Simulation summary

| compound | space group | case | theory | quadrupole coupling eQVzz/h of ⁶⁷Zn [MHz] | field-gradient asymmetry η | net spin on the atom (in its Voronoi cell) [electrons] | net s spin on the atom (in its PAW sphere) [electrons] | net d spin on the atom (in its PAW sphere) [electrons] |
|---|---|---|---|---|---|---|---|---|
| wurtzite zinc monoxide | P63mc | Rh_Zn center, charge 0, spin 3/2, about C3v symmetry, nucleus: Zn with 4 O at 1.96 to 1.98 Å, 3.27 Å from the atom with the most spin, mean of 6 alike | HSE06 | -2.85 | 0.10 | 0.005 | -0.001 | 0.003 |